Simulation summary

According to HSE, the Ga_B defect (site 4 of 4) in triclinic B4 Cr1 W3 (P1) (1 in 16) has a substitutional energy of 2.81 eV.

At the rev-vdW-DF2 level, hexagonal In1 Pd3 (0001) (P6_3/mmc) (6.8 Å film) (remark: doubtful) shows a mean density of states in a window of roughly ±0.2 eV centred on E_F of 0.874 states/eV per atom.

According to r2SCAN+rVV10, the (10-10) surface of TaCrN (P31m) (13.1 Å film) (remark: doubtful: the run may have ended in a false, metastable or unconverged electronic or spin state) has a net magnetic moment μ of 0.63 μ_B/atom.

According to r²SCAN, the (110) surface of Ru2CoCuAl4 (P4mm) (10.5 Å film) (remark: doubtful) has an E_vac − E_F of 4.77 eV.

According to BEEF-vdW, tetragonal La1 Mg2 Zn4 (100) (I4/mmm) (3.5 Å film) (remark: doubtful: it includes the strain energy of another functional's geometry) has a specific surface energy of 0.97 J m-2.

At the r²SCAN level, a (100) film of Co1 Sc1 Zr2 (about 9 Å thick (on the ordered crystal's own axes), with Ni for the outermost Co) shows an E_vac − E_F of 3.48 eV.

According to GAM, P substituting for S (next to 2 In and 1 Sc) in ScInS3 (Cc) (1 in 18) (remark: doubtful: it includes the strain energy of another functional's geometry) has a substitutional energy of 2.39 eV.

At the rev-vdW-DF2 level, a (0001) film of Au1 Co2 Sc4 (about 14 Å thick (on the ordered crystal's own axes)) shows a mean density of states in a window of roughly ±0.2 eV centred on E_F of 0.656 states/eV per atom.

According to HSE, the Ta_Nb defect in rhombohedral N4 Nb1 Zr3 (R-3m) (1 in 4) has a mean density of states in a window of roughly ±0.4 eV centred on E_F of 0.298 states/eV per atom.

At the GGA-PBEsol level, the Cd_Sb defect (5-fold site) in orthorhombic Ca2 In1 Rh4 Sb3 (C222) (1 in 9) shows a mean density of states in a window of roughly ±0.4 eV centred on E_F of 0.561 states/eV per atom.

At the r2SCAN+rVV10 level, monoclinic Co2 Ni4 Pd3 (110) (C2/m) (10.2 Å film) shows an E_vac − E_F of 4.57 eV.

At the r²SCAN level, the neutral v_Co defect in cubic Co2 Cu1 Nb1 (Fm-3m) (32-atom cell) shows a mean density of states in a window of roughly ±0.4 eV centred on E_F of 0.576 states/eV per atom.

According to r²SCAN, monoclinic Al4 Co1 Ni4 Ti1 (Cm) has a lattice parameter a of 12.20 Å, a b of 4.074 Å, a unit-cell parameter c of 5.007 Å, a theoretical density of 6.235 g cm⁻³, an average distance from each atom to its closest neighbor of 2.459 Å and a cell angle beta (conventional cell) of 105.8 degrees.

At the GGA-PBEsol level, CsRbNbCl4Br2 (I-4m2) shows a cell volume per atom of 29.9 Å³ per atom.

According to r²SCAN, a neutral Mg vacancy in wurtzite MgSe (P63mc) (36-atom cell) has a mean outward NN displacement Δr around the defect of 0.021 Å and a largest host-atom relaxation distance of 0.055 Å.

At the PET-OMAD-S (machine-learned potential) level, monoclinic Mg1 O16 W4 Zn3 (C2) shows a G_VRH of 53.48 GPa, an aggregate Young's modulus Y (VRH) of 143.4 GPa, a highest zone-center phonon frequency of the computed cell of 883.0 cm^-1, an excess enthalpy over a mechanical mixture of P2/c ZnWO4 and P2/c MgWO4 of -0.177 meV atom⁻¹, a Voigt-Reuss-Hill Poisson ratio ν_VRH of 0.341 and a longitudinal wave velocity of the polycrystalline aggregate of 5.377 km/s.